First-principles data

crystal  symmetry  case  functional  remark  result
orthorhombic Mg5S3SeTe  No. 44  +4.5% shear, axes [100] and [010]  r2SCAN meta-GGA  -  softest optical mode frequency at q = 0 (negative if unstable) 50.13 1/cm; ⟨ε∞⟩ 4.176; static refractive index n(0) averaged over directions 2.043
Pb5Se4Te  R3m  -  DFT (PBEsol)  doubtful  ⟨ε∞⟩ 8.516; static refractive index n(0) averaged over directions 2.918
monoclinic ZnSeF  No. 5  +2.4% (001) biaxial strain, out-of-plane dimension fixed  DFT (PBEsol)  -  energy relative to the unstrained structure 4.254 meV per atom; mean biaxial stress (tension positive) 1.302 GPa
trigonal HfMoS2Te2  No. 164  -  optB88-vdW  doubtful: it relaxed to a cell whose proportions differ from the given one's by over 8%  net magnetization 0.00 μ_B/atom
La2Pd4Pt3AuAg2  Pm  -  r2SCAN meta-GGA  -  D(E) averaged from about 0.4 eV below to about 0.4 eV above EF 0.588 states/eV per atom; maximum phonon frequency at Γ (simulation cell) 250.2 1/cm; mixing energy relative to LaPd2Pt2Ag and LaPd2Au2Ag in the Imm2 structure 2.405 meV per atom
monoclinic Sc4SnO8  No. 12  -  DFT (PBEsol)  -  polycrystalline shear modulus in the Voigt-Reuss-Hill approximation 52.35 GPa; E_VRH 136.1 GPa; VRH Poisson's ratio 0.300; longitudinal sound velocity vl (polycrystalline) 6.503 km/s; isotropic aggregate VS 3.475 km/s
In2Al2SbAs3  P-4m2  -0.75% uniaxial strain along [001]  DFT-LDA  -  energy relative to the unstrained structure 0.248 meV per atom; uniaxial stress (tension positive) -0.400 GPa
orthorhombic K2MgTe2  No. 72  -  DFT (PBEsol)  -  static dielectric constant 8.4
Mg2Bi2S4IBr  Cm  -  r2SCAN meta-GGA  -  static dielectric constant 22.9
TiZrAg  I4mm  -  r2SCAN meta-GGA  -  in-plane ρλ product 19.50 10⁻¹⁶ Ω m²; ρ0 × λ (∥ c) 15.97 10⁻¹⁶ Ω m²
monoclinic As2OSe2  No. 12  -  MACE-MPA-0+D3(BJ) (machine-learned potential)  -  ΔHf -0.45 eV/atom
tetragonal ScZrRuCo  No. 99  -  optPBE-vdW  -  K0 146 GPa
monoclinic In4HgSeTe2  No. 10  pressurized to 2 GPa  DFT (PBEsol)  -  theoretical VBM–CBM gap 0.00 eV
cubic SnHfO3  -  -  MS0  -  CBM effective mass 0.25 m_0
orthorhombic Mn4TlAl  No. 65  -  HSEsol  -  V/N 12.3 A^3/atom
orthorhombic Cu2HgGeS2Se2  No. 42  -  PET-OMAD-S (machine-learned potential)  -  ΔHf -0.28 eV/atom
tetragonal CaPdCuGe2  No. 119  -  MS-PBEl  -  ΔHf -0.57 eV/atom
orthorhombic LaCo2Ga5  No. 71  -  r2SCAN meta-GGA  -  ΔHf -0.42 eV/atom
orthorhombic Mg2ScTi3C2Sn2  No. 69  -  DFT-LDA  doubtful: it includes the strain energy of another functional's geometry  mixing energy relative to MgSc2CSn and MgTi2CSn in the P4/mmm structure 14.25 meV per atom
HgGaCl4  P-1  -  HSE06+D3(BJ)  -  theoretical min. direct gap 4.107 eV
monoclinic Cs2K3NaH4F2  No. 5  +1.5% (001) biaxial strain, out-of-plane dimension fixed  DFT (PBEsol)  without LO-TO splitting  highest-frequency Γ mode without LO–TO splitting 842 1/cm
hexagonal Ca3GaAsO3  No. 194  -  r2SCAN+D4  -  CBM effective mass 0.21 m_0
CaRhAl5  P4/mmm  -  OFR2  -  theoretical VBM–CBM gap 0.00 eV
monoclinic In3GaN2As2  No. 8  (010) biaxial strain, ε = -1%  HSE06 hybrid DFT  -  V/N 19.5 A^3/atom